Calculated properties

formula & space group & case & method & result \\
\hline
aurivilliusite (Hg$_2$OI) & - & -0.8% uniaxial strain parallel to [100] & PET-MAD-S 1.6+D3(BJ) (machine-learned potential) & strain energy 0.199 meV/atom; stress along the uniaxial loading direction (positive for tension) -0.344 GPa \\
tetragonal Ag1 Ga1 O4 Sr2 & P4/mmm, tetragonal & sheared by +1.5% between the [110] and [001] axes & PET-OMAD-S (machine-learned potential) & strain energy 0.183 meV/atom; shearing stress (τ) 0.263 GPa \\